Mg1 Mn3 Ni1 O8 (R-3m, rhombohedral), ion: O, by: vacancy, directions: 1 by a search for hops corrected in HSE06 (with a learned potential, which alone relaxed some or all structures) => V_O hopping barrier E_mig for the easiest percolating pathway at the HSE06 level 2.78 eV
Sr3LaZnRuO8 (Amm2) by a search for hops corrected in HSE06 (with a learned potential, which alone relaxed some or all structures) (remark: here with no correction for the supercell's size) => V_O hopping barrier E_mig for the easiest percolating pathway at the HSE06 level 0.54 eV
π-GdBO3 (C2/c, monoclinic), ion: O, by: vacancy, directions: 1 by a search for hops corrected in HSE06 (with a learned potential, which alone relaxed some or all structures) (remark: here with no correction for the supercell's size) => V_O hopping barrier E_mig for the easiest percolating pathway at the HSE06 level 2.08 eV
NiO (Fm-3m) by a search for hops corrected in HSE06 (with a learned potential, which alone relaxed some or all structures) (remark: here with no correction for the supercell's size) => V_O hopping barrier E_mig for the easiest percolating pathway at the HSE06 level 2.59 eV
double perovskite NiMnSc2O6 by a search for hops corrected in HSE06 (with a learned potential, which alone relaxed some or all structures) (remark: here with no correction for the supercell's size) => V_O hopping barrier E_mig for the easiest percolating pathway at the HSE06 level 0.85 eV